Within optPBE-vdW, orthorhombic intermetallic Ba2Au3Zn4Sn [No. 21] is found to have a density of states within about 0.4 eV of the Fermi level of 0.500 states/eV per atom.
A neutral Pt vacancy (site 2 of 3) in Y2Pt4CuGe3 [P-4m2] (30-atom cell) was studied in DFT (PBEsol), where its density of states within about 0.4 eV of the Fermi level equals 0.530 states/eV per atom.
Within DFT (PBEsol), V(Pt)[0] in tetragonal intermetallic Y5Pt2Ag [No. 140] (32-atom simulation cell) (remark: doubtful: it relaxed to a cell whose proportions differ from the given one's by over 8%) is found to have a density of states within about 0.4 eV of the Fermi level of 1.093 states/eV per atom.
Within r2SCAN meta-GGA, ZrPtPd2 [P4/mmm] (remark: doubtful: the average over energy may be far from the value at the Fermi level itself, and can even change the other way) is found to have a density of states within about 0.4 eV of the Fermi level of 0.454 states/eV per atom.
Se substituting for P in Zr5P2S4 [R-3m] (1 in 6) was studied in rVV10, where its density of states within about 0.4 eV of the Fermi level equals 0.399 states/eV per atom.
As(Bi)[0] in trigonal titanium bismuth arsenide (Ti6Bi2As) [No. 157] (27-atom simulation cell) was studied in TPSS, where its density of states within about 0.4 eV of the Fermi level equals 0.961 states/eV per atom.
hexagonal titanium iridium germanide (TiIrGe) [No. 187] was studied in r2SCAN meta-GGA, where its density of states within about 0.4 eV of the Fermi level equals 0.630 states/eV per atom, its shear modulus (Hill average) equals 84.95 GPa, its Young's modulus (Hill average) equals 224.4 GPa, its elastic constant C11 equals 387.6 GPa, its elastic constant C12 equals 232.8 GPa and its elastic constant C13 equals 79.11 GPa.
Within DFT-LDA, Ge3Si3C2 [Pm] is found to have a density of states within about 0.4 eV of the Fermi level of 0.174 states/eV per atom.
Within DFT-LDA, V(Si)[0] in orthorhombic ordered TiSi0.5Ge1.5 [No. 21] (36-atom simulation cell) is found to have a density of states within about 0.4 eV of the Fermi level of 0.490 states/eV per atom.
Within HSE06 hybrid DFT, V(Y)[0] in tetragonal intermetallic YTiIr2Al [No. 119] (25-atom simulation cell) is found to have a density of states within about 0.4 eV of the Fermi level of 0.508 states/eV per atom.
Heusler NbRu2Al was studied in DFT (PBEsol), where its density of states within about 0.4 eV of the Fermi level equals 0.118 states/eV per atom.
hexagonal intermetallic Ta2Fe3Sn [No. 194] was studied in mTASK, where its density of states within about 0.4 eV of the Fermi level equals 0.856 states/eV per atom, its spin polarisation near the Fermi level equals 20.62 % and its largest spin moment on one atom equals 2.707 μB.
Experiment gives MnPt3 (Cu3Au type, Pm-3m) an ordered moment of 3.6 μB (for Mn, 77 K, neutron diffraction and magnetization). Within r2SCAN meta-GGA, hexagonal intermetallic MnPt3 [No. 194] is found to have a density of states within about 0.4 eV of the Fermi level of 0.765 states/eV per atom, a spin polarisation near the Fermi level of 14.46 % and a largest spin moment on one atom of 4.051 μB.
TiWCo8Al2 [P3m1] was studied in BEEF-vdW, where its density of states within about 0.4 eV of the Fermi level equals 1.319 states/eV per atom, its spin polarisation near the Fermi level equals -25.81 % and its largest spin moment on one atom equals 1.389 μB.
Vac(C)[0] (site 1 of 2) in rhombohedral vanadium aluminum carbide (V5Al2C3) [No. 166] (40-atom simulation cell) was studied in DFT (PBEsol), where its density of states within about 0.4 eV of the Fermi level equals 0.558 states/eV per atom.
Within DFT-LDA, V(Sc)[0] (next to 1 As, 2 Se and 3 Te) in monoclinic ordered Sc3AsTe1.5Se0.5 [No. 12] (36-atom simulation cell) is found to have a density of states within about 0.4 eV of the Fermi level of 0.481 states/eV per atom.
Within r2SCAN meta-GGA, In substituting for Al (site 2 of 3) in RuCo2Ni3Al6 [P2/m] (4.17% In) is found to have a density of states within about 0.4 eV of the Fermi level of 0.350 states/eV per atom, a spin polarisation near the Fermi level of 18.11 %, a net spin moment of the cell of 4.379 μB and a largest spin moment on one atom of 0.698 μB.
Y7ScSi8 [C2/m] (far pair) was studied in r2SCAN+D3(BJ)-ATM, where its density of states within about 0.4 eV of the Fermi level equals 0.489 states/eV per atom and its interaction energy of the pair (negative for attraction) equals -0.004 eV.
Ge(Sn) in tetragonal intermetallic AuInSn [No. 131] (25% Ge-doped) was studied in DFT (PBEsol), where its density of states within about 0.4 eV of the Fermi level equals 0.360 states/eV per atom.
In(Sr)[0] (12-fold site) in trigonal strontium indium oxide (Sr9In3O2) [No. 164] (28-atom simulation cell) was studied in r2SCAN+SOC, where its density of states within about 0.4 eV of the Fermi level equals 0.712 states/eV per atom.
Within r2SCAN+SOC, Ti(Nb)[0] in trigonal TiNbCSn [No. 164] (32-atom simulation cell) is found to have a density of states within about 0.4 eV of the Fermi level of 0.484 states/eV per atom.
monoclinic Sc5AsSe5 [No. 12] was studied in HSE06 hybrid DFT, where its density of states within about 0.4 eV of the Fermi level equals 0.273 states/eV per atom.
Within HSE06 hybrid DFT, V(Ca)[0] (site 1 of 2) in monoclinic calcium palladium arsenide (Ca3Pd2As4) [No. 12] (36-atom simulation cell) (remark: doubtful) is found to have a density of states within about 0.4 eV of the Fermi level of 0.325 states/eV per atom.
cubic intermetallic MoAl12 [No. 204] was studied in optB86b-vdW (remark: doubtful), where its density of states within about 0.4 eV of the Fermi level equals 0.323 states/eV per atom.